We ran PBE on Hf3GeO8 in P-43m and found that its mass density is 9.432 g/cm³, its avg. NN distance r<sub>NN</sub> is 1.970 Å, its unit-cell parameter a is 5.060 Å and its ⟨d⟩ from the Ge site to its 4 NNs is 1.806 Å.
As measured, PtSi (MnP type, Pnma) has a density of 12.394 g/cm³ (X-ray density). We ran r2SCAN on PtSi in Pm-3m and found that its mass density is 12.97 g/cm³, its avg. NN distance r<sub>NN</sub> is 2.647 Å, its unit-cell parameter a is 3.057 Å and its shortest interatomic distance involving Pt is 2.647 Å.
We ran r2SCAN on Sn<sub>2</sub>MgO<sub>3</sub> in Cmm2, No. 35 and found that its mass density is 4.812 g/cm³, its avg. NN distance r<sub>NN</sub> is 2.061 Å, its unit-cell parameter a is 5.395 Å, its lattice parameter b is 16.18 Å, its lattice parameter c is 4.897 Å and its ⟨d⟩ from the Mg site to its 4 NNs is 1.988 Å.
We ran PBEsol on Cu<sub>2</sub>OSe in P3m1, No. 156 and found that its mass density is 6.280 g/cm³, its avg. NN distance r<sub>NN</sub> is 2.016 Å, its unit-cell parameter a is 3.564 Å, its lattice parameter c is 16.02 Å and its mean first-shell distance at the O site is 2.033 Å.
When SrPbO<sub>2</sub> in Pma2, No. 28 is calculated with PBEsol, the mass density is 7.807 g/cm³, the avg. NN distance r<sub>NN</sub> is 2.340 Å, the unit-cell parameter a is 5.062 Å, the lattice parameter b is 5.327 Å, the lattice parameter c is 5.156 Å and the ⟨d⟩ from the Sr site to its 6 NNs is 2.606 Å.
Measurements on Ir (Fm-3m) find a density of 22420 kg/m³ (fcc, 290 K) and a = 3.84 Å (fcc, 298 K). When fcc Ir in Fm-3m is calculated with PBEsol, the mass density is 22.65 g/cm³, the avg. NN distance r<sub>NN</sub> is 2.711 Å, the unit-cell parameter a is 3.834 Å and the ⟨d⟩ from the Ir site to its 12 NNs is 2.711 Å.
We ran PBE on CsTlF3 in Fm-3m (+0.8% biaxial strain in the (110) plane) and found that its mass density is 5.636 g/cm³, its avg. NN distance r<sub>NN</sub> is 2.494 Å, its minimum first-shell coordination distance d<sub>min</sub> of F is 2.203 Å, its maximum first-shell bond length around fluorine is 2.211 Å and its (110) out-of-plane strain is -0.855 %.
When Ag<sub>4</sub>HfS<sub>4</sub> in I-42m, No. 121 is calculated with PBE, the mass density is 5.759 g/cm³, the avg. NN distance r<sub>NN</sub> is 2.506 Å, the unit-cell parameter a is 6.116 Å, the lattice parameter c is 11.38 Å and the mean first-shell distance at the Ag site is 2.659 Å.